{"compound": "gamma-CuI", "method": "DFT-HSE06", "calculated least direct gap [eV]": 2.67, "observed": "band gap = 3.06 eV (sphalerite, 298 K)"}
{"compound": "MgTi4C3N2", "space_group": "C2/m", "system": "dilute Cu solute", "method": "DFT-r2SCAN", "heat of solution of Cu [eV]": 2.77, "heat of solution of Cu at saturation [eV]": 2.88, "change of volume by one atom of Cu [Å³]": 9.9, "excess of the heat at saturation over that from the element [eV]": 0.11}
{"compound": "Eu2Pa2O7", "space_group": "Fd-3m", "method": "DFT-r2SCAN", "volume [Å³/atom]": 15.8}
{"compound": "Sc4Si3", "space_group": "I-43d", "system": "(211) face", "method": "DFT-r2SCAN", "surface energy [J/m2]": 1.57}
{"compound": "Ni12Ir4Ge10BAs5", "space_group": "P1", "method": "r2SCAN-L", "density [g/cm³]": 9.46, "states at Fermi level [per eV per atom]": 0.39}
{"compound": "Tc3Co", "space_group": "P6_3/mmc", "system": "(10-10) face, non-spin-polarized", "method": "DFT-r2SCAN", "surface energy [J/m2]": 2.83}
{"compound": "Ca5Bi2Se2", "space_group": "C2/m", "method": "r2SCAN+rVV10", "energy of formation [eV/atom]": -1.43}
{"compound": "Ni5CuZnGa2As", "space_group": "R3m", "method": "DFT-HSE06", "calculated band gap [eV]": 0.00}
{"compound": "La27As22Te7", "space_group": "C2/m", "method": "r2SCAN+rVV10", "net moment [μB/atom]": 0.00}
{"compound": "Nb2S3", "space_group": "P-31m", "system": "(0001) surface", "method": "DFT-PBEsol", "work function [eV]": 5.96}
{"compound": "W4Re", "space_group": "I4/m", "method": "DFT-r2SCAN", "mean energy of a set of vacancies [eV]": 2.68}
{"compound": "MoC", "space_group": "Immm", "system": "(001) face, slab: large", "method": "DFT-r2SCAN", "adsorption energy of H2O by r2SCAN [eV]": -0.25}
{"compound": "NaSr5Zn6O12", "space_group": "Pmn21", "system": "neutral O vacancy", "method": "DFT-r2SCAN", "change of the net moment by a vacancy [μB]": -1.09}
{"compound": "InPS4", "space_group": "I-4", "system": "(100) surface", "method": "HSE06, as a correction to r2SCAN", "ionisation energy by HSE06 [eV]": 7.13, "electron affinity by HSE06 [eV]": 3.63}
{"compound": "sulvanite-type Cu3TaS4", "system": "carriers: holes", "method": "HSE06 with spin-orbit coupling where it matters, averaged at 300 K, over all directions", "mean hole mass in HSE06 [mₑ]": 1.02}
{"compound": "Ni2InSn2Sb", "space_group": "R-3m", "method": "DFT-PBEsol", "net moment [μB/atom]": 0.00}
{"compound": "Ca2FeTaO6", "space_group": "P21/c", "system": "(110) surface", "method": "r2SCAN+U", "surface energy [J/m2]": 1.38}
{"compound": "Mg5Hg3", "space_group": "P63/mcm", "system": "(10-12) surface", "method": "DFT-r2SCAN", "surface energy [J/m2]": 0.63}
{"compound": "NiPd3Pt2", "space_group": "P4/mmm", "system": "(103) surface", "method": "DFT-r2SCAN", "work function [eV]": 5.21}
{"compound": "B5O3N3", "space_group": "P-62m", "method": "DFT-r2SCAN", "volume [Å³/atom]": 9.6}
{"compound": "Pt8Cu4Pb", "space_group": "I4/mmm", "system": "(001) face", "method": "DFT-r2SCAN", "work function [eV]": 4.96}
{"compound": "LiLaCu2Se3", "space_group": "Pnma", "method": "HSE06+D3", "calculated band gap [eV]": 1.73}
{"compound": "Cu2ZnSiSe3S", "space_group": "Cm", "method": "HISS", "calculated band gap by HISS [eV]": 2.27, "calculated excess of the least direct gap over the band gap by HISS [eV]": 0.00}
{"compound": "LuPd", "space_group": "Cmcm", "system": "(111) face", "method": "r2SCAN+rVV10", "work function [eV]": 3.66}